First-principles data

According to transition-state theory on r2SCAN+rVV10 (no better than guessing on published processes), the initial uptake of methoxo(methyl)bis(methylcyclopentadienyl)hafnium after the inhibitor aniline (100 Pa; a full layer wherever it stays) on bare W(110) versus amorphous Si3N4 with 4.3 NH2 and 4.3 NH per nm² (precursor at 10 Pa) (remark: this method missed its lab check on sticking probabilities; first steps on ideal surfaces, not a film's selectivity; one patch of a glass that a learned potential made; the slab has a lower form; this approach missed its lab check on selectivity; uptake on W(110) may be too high) has a log10 of the uptake rate on W(110) over that on Si3N4 (150 °C) of 6.2, a log10 of the uptake rate on W(110) over that on Si3N4 (250 °C) of 5.2 and a log10 of the uptake rate on W(110) over that on Si3N4 (350 °C) of 4.5.